| Compound | Symmetry | Method | Result |
|---|---|---|---|
| rhombohedral Ba3Ir2O9 | R-3c | HSE06 hybrid DFT | calculated E_g 2.35 eV |
| tetragonal Cu4Ga3AlTe8 | P-4 | r2SCAN+rVV10 | energy above the lowest-energy combination of other phases 4 meV atom⁻¹; cohesive energy per atom 3.42 eV/atom |